Computed values

DFT-HSE06 predicts that the F_O substitution in the TiN(001)/amorphous HfO2/TiN(001) sandwich containing 5.2 extra O per nm² (1.9 Å from the outermost atomic plane of the electrode at interface 1, coordinated by 1 Hf and 1 Ti, 8.6×10¹³ cm⁻²) (remark: one site in one model) has a number of electrons donated to the metal gate by the defect, Bader partitioning of 0.28 and a q_B(F), the net Bader charge of -0.77 e.